Computed values

## amorphous InGaZnO4 generated with a cooling rate of 270 K/ps, O atom (bonded to 2 In and 2 Zn; 3.25 Å from the defect) at an O vacancy holding two H (charge +2; as one H on metal and a hydroxyl; the missing O was bonded to 2 In and 2 Zn; nearest metals Zn at 1.7 Å, Zn at 1.9 Å, In at 2.9 Å, In at 3.4 Å and Ga at 3.5 Å)
r2SCAN results
remark: not checked against measurements; a learned potential made the glass; includes a lasting rearrangement of the glass; without the cell's charged background, about 0.2 eV higher per unit of positive charge; with the core hole its sign may differ
initial-state chemical shift of the O 1s binding energy from its mean in the defect-free film: -0.34 eV
O 1s binding energy shift in the initial-state approximation, relative to the same atom without the defect: 0.16 eV

## Y2CoGa8 (P4/mmm), r2SCAN structure
r²SCAN + Boltzmann transport with a constant relaxation time results
remark: this method missed its lab check on Hall coefficients for a constant mean free path; so anisotropic that a polycrystal's value can lie far from the mean
ordinary RH at 295 K (H ∥ a, low-field limit, negative if electron-like): -1.87 ×10⁻¹⁰ m³/C
low-field ordinary Hall coefficient RH at 295 K for B ∥ c: -3.42 ×10⁻¹⁰ m³/C
orientationally averaged weak-field ordinary Hall coefficient at 295 K: -2.39 ×10⁻¹⁰ m³/C

## clean Cu(111) surface, reaction RuO4 → RuO3* + O* at a full inhibitor layer of butanethiol (bound by BuSH → C4H9S* + ½ H2; 6.1 per nm²), 1.48 nm² supercell, gas pressure 10 Pa
transition-state theory on rev-vdW-DF2//r²SCAN+rVV10 results
remark: not checked against measurements; from a constrained structure, not a true saddle; includes a rearrangement of the surface; the adsorbed precursor is ionized, so this holds only at about one per cell; the inhibitors move aside, over an unknown barrier; the top may be a constrained point on the way into the layer; with estimated vibrations
Arrhenius activation energy of the reaction from the adsorbed state at 250 °C: 1.57 eV
log k (base 10, k in s⁻¹) for the surface reaction from the adsorbed state at 250 °C: -2.5

## the aqueous equilibrium [Zr(O2)(OH)2(H2O)2] ⇌ [Zr(O2)(OH)3(H2O)]⁻ + H⁺, ligand, in any protonation state: peroxide
DLPNO-CCSD(T)/CBS//B3LYP-D4 plus ωB97M-V/SMD solvation with no outer waters and a literature proton hydration energy results
remark: the same calculation in ωB97M-V/SMD missed its lab check; the method's mean absolute error on like measurements is 4.4 log units
pK_a at 25 °C: 8.7

## In4IrBa (Pmma), r²SCAN geometry, b < c < a setting
PBEsol results
⟨vF⟩: 6.10 ×10⁵ m/s

## (2×1)-reconstructed silicon (100) surface with one fluorine atom bonded to each dimer atom, one impact of a neutral 35 eV Ar atom, incident along the normal, aimed at a point 0.1 Å from the highest Si atom, on a line that passes 0.59 Å from F 1.5 Å above the top and 0.10 Å from Si at the top, slab at 0 K, depths below the host's highest atom, negative above it
r²SCAN molecular dynamics results
remark: one trajectory, not a mean
potential energy change at 258.1 fs: 18.52 eV
potential energy change at 341.6 fs: 14.20 eV

## RP-phase Ba3Zr2O7, (001) epilayer with 0% biaxial strain, sp. gr. I4/mmm
r²SCAN+rVV10 results
remark: not checked against measurements; functionals give different space groups
elastic strain energy relative to the stress-free state: 0.2 meV per formula unit
average in-plane normal stress (positive in tension): 0.0 GPa

## isolated Ar⁰–Tl⁰ atom pair, state: lowest found, ratio: interaction energy / unscreened nuclear repulsion energy
scalar-relativistic r²SCAN results
remark: not checked against measurements; lacks spin-orbit coupling, which matters here
interatomic screening function at 1.6 Å separation: 0.00141
interatomic screening function at 1.8 Å separation: 0.000789
interatomic screening function at 2 Å separation: 0.000438
interatomic screening function at 2.2 Å separation: 0.000239
interatomic screening function at 2.4 Å separation: 0.000126
interatomic screening function at 2.6 Å separation: 6.22e-05

## bare C54-TiSi2(001), surface Ti atom (bonded to 8 Si, and to O of the adsorbate; level with the adsorbate-free surface's top heavy atom) beside intact adsorbed H2O2, coverage 0.64 per nm²
r²SCAN on r²SCAN+rVV10 geometries results
remark: the thin slab distorts; the surface is metastable, as it has a lower form; at best metastable, as a reacted form is lower
initial-state Bader charge of Ti (no core hole): 1.32 e
net Bader charge of the core-ionized titanium atom, core-hole charge included: 0.92 e

## Mo2N (I41/amd), freestanding 0.64-nm-thick (100)-oriented thin film, 3-atomic-layer film with current flowing along [010] at 300 K
PBEsol + non-self-consistent spin-orbit coupling on rescaled r²SCAN geometries results
remark: not checked against measurements
width-normalised ballistic conductance for a chemical potential shift of -0.2 eV: 5.08 G₀/nm
width-normalised ballistic conductance for a chemical potential shift of -0.1 eV: 5.36 G₀/nm
width-normalised ballistic conductance for a chemical potential shift of +0.1 eV: 3.89 G₀/nm
width-normalised ballistic conductance for a chemical potential shift of +0.2 eV: 5.57 G₀/nm

## amorphous oxide of In and Ga in the atomic ratio 1:1, O atom (bonded to 2 In and 1 Ga at 1.84 to 2.20 Å), defect-free, melt-quenched sample 4
HSE06 on r²SCAN geometries results
remark: such values missed their lab check; a learned potential made the glass
C_Q (e²qQ/h) of ¹⁷O: 2.89 MHz

## reaction Ru(cymene)(chd)* → Ru(cyclo[CH2CHCHCHCHCH])(cymene)* + H* on Ru(0001) precovered with 0.6 cymene per nm², 1.59 nm² cell, chd: 1,3-cyclohexadiene, cymene: p-cymene
harmonic transition-state theory on RPBE//rev-vdW-DF2 results
remark: any barrier to entering the layer is left out; may be too fast, as any rise to the separated fragments isn't counted
log₁₀ of the reaction probability per gas-surface collision at 300 °C, without blocking by the layer: -18.9